compound  system  method  remark  d_min(Al–N) [angstrom]  largest bonded Al–N distance [angstrom]  d(Al–Si_ads) [angstrom]
pristine AlN (10-10) facet  surface Al atom (bonded to 3 N, and to Si of the adsorbate; 0.1 Å above the adsorbate-free surface's top heavy atom) beside the adsorbed product of the step Si2Cl6 → SiCl3* + SiCl3* (SiCl3 = trichlorosilyl), coverage = 1.08/nm2  r2SCAN+rVV10  the product may have lower forms  1.84  2.03  2.69